Calculated properties

r²SCAN ΔSCF on r²SCAN+rVV10 geometries predicts that a C atom (in C4H10Al; bonded to 3 H and C; one of 2 alike) of reacted AlEt3 (split into C4H10Al (on O) and C2H5 (on Si)) on amorphous SiO2 bearing 4.1 silicon-bound CH3 groups per square nanometer (adsorbate coverage of 0.69 per nm²) (remark: its lab check passed, but had no case like this; one small patch, and a learned potential made the glass; other products may be lower) has a C 1s core-level binding energy (CLBE, from the surface's pre-adsorption vacuum level, aligned to one measured peak) of 290.19 eV.
r²SCAN ΔSCF on r²SCAN+rVV10 geometries gives a C atom (in C11H21O2; bonded to H, O and 2 C) of reacted 2,2,6,6-tetramethyl-3,5-heptanedione (enol) (turned into C11H21O2 (with H from the slab, on Si)) on Si(100)-(2×1), with one H on each dimer atom (coverage 0.42 per nm²) (remark: its lab check passed, but had no case like this; other products may be lower) a C 1s core-level binding energy (CLBE, from the surface's pre-adsorption vacuum level, aligned to one measured peak) of 290.78 eV.
RPBE ΔSCF on r²SCAN+rVV10 geometries gives a C atom (in C6H13S; bonded to 2 H, C and S) of reacted HexSH (split into C6H13S (on Mo) and H (on Mo)) on Mo(110)-(2×1)-O (θ = 1/2, 3-fold hollow sites) (adsorbate coverage of 0.89 per nm²) (remark: its lab check passed, but had no case like this; other products may be lower) a C 1s BE (vs. E_F, one-point calibration to experiment) of 284.57 eV.
r²SCAN ΔSCF on r²SCAN+rVV10 geometries predicts that a C atom (bonded to 3 H and Al, and to Ru of the surface; C-Al 2.11 Å, C-surface Ru 2.34 Å) of intact adsorbed AlMe3 on clean Ru(0001) (adsorbate coverage of 0.99 per nm²) (remark: its lab check passed, but had no case like this; at best metastable, as a reacted form is lower) has a C 1s BE (vs. E_F, one-point calibration to experiment) of 283.98 eV.
PBEsol ΔSCF on r²SCAN+rVV10 geometries gives a C atom (bonded to 3 H and N) of intact adsorbed HNEtMe on amorphous Al2O3 with 7.2 OH groups/nm² (adsorbate coverage of 0.90 per nm²) (remark: one small patch, and a learned potential made the glass; the surface is metastable, as it has a lower form) a C 1s core-level binding energy (CLBE, from the surface's pre-adsorption vacuum level, aligned to one measured peak) of 291.26 eV.